crystal	space group	case	functional	calculated band gap [eV]
SnPb3MgS5	R3m	-3.6% [0001] uniaxial strain	TASK	1.1